Calculated properties

MgAl2O4 spinel (Fd-3m), point defect Pb(Al), growth conditions chosen to minimise the dopant's formation energy, chemical potentials of -1.39 eV (Pb) and -6.77 eV (Al) referenced to the elements | r²SCAN with HSE06 band edges (remark: not checked against measurements) | energy of formation for net charge +1 with the electron chemical potential at the VBM -0.65 eV | energy of formation for net charge 0 with the electron chemical potential at the VBM 3.32 eV | energy of formation for net charge -1 with the electron chemical potential at the VBM 7.37 eV | energy of formation for net charge -2 with the electron chemical potential at the VBM 14.60 eV | formation energy with the Fermi level at midgap 2.94 eV
monoclinic ZrO2 (P2_1/c), point defect W(i), dopant-favourable growth limit, μ_W − μ_W(elemental) = 0 eV | r²SCAN with HSE06 band edges (remark: a lower state may be missing; not checked against measurements) | energy of formation for net charge -1 with the electron chemical potential at the VBM 11.26 eV | energy of formation for net charge -2 with the electron chemical potential at the VBM 16.02 eV
ordered Hf0.5Zr0.5O2 (Cmmm), point defect As(O), occupying the 4g lattice site, whose first shell has 1 hafnium and 2 zirconium atoms at 2.10 Å on average, with atoms taken from and returned to the pure elements | HSE (remark: an unsure finite-size correction; not checked against measurements) | energy of formation for net charge +7 with the electron chemical potential at the VBM -7.12 eV
MgZn3Se4 (P-43m), Pt on Zn's site, an ordered alloy, in the growth that favours it most, with chemical potentials relative to the elements of -0.21 eV for Pt and -1.12 eV for Zn | r²SCAN with HSE06 band edges (remark: not checked against measurements) | energy of formation for net charge +2 with the electron chemical potential at the VBM 1.28 eV | energy of formation for net charge +1 with the electron chemical potential at the VBM 1.27 eV | energy of formation for net charge 0 with the electron chemical potential at the VBM 2.09 eV | energy of formation for net charge -1 with the electron chemical potential at the VBM 3.75 eV | energy of formation for net charge -2 with the electron chemical potential at the VBM 6.10 eV | formation energy with the Fermi level at midgap 2.09 eV